Computed values

Crystal  Symmetry  Theory  Average DOS within approximately ±0.4 eV of the Fermi level [states/eV per atom]
Rh$_2$Pt$_2$Ca$_3$Ge$_4$  C2/m  MS-B86bl  0.385